Computed values

rubidium sulphide, thin film exposing the (111) face, approximately 9 Å thick / HSE06@PBE / calculated band gap 2.58 eV
orthorhombic Ga2Al3P2As3 (space group No. 44), (1 0 0) facet, film thickness 8.0 Å / HSE06+D3(BJ) / electron affinity 3.92 eV